crystal; symmetry; case; method; result
LiCaNiF6; P-31c; -; r2SCAN+U and PBEsol+U; highest infrared-active longitudinal optical mode frequency 587 cm⁻¹
InS3Si; C2/m, #12; temperature: 600 K; r2SCAN+rVV10; κph ∥ b 2.9 W m⁻¹ K⁻¹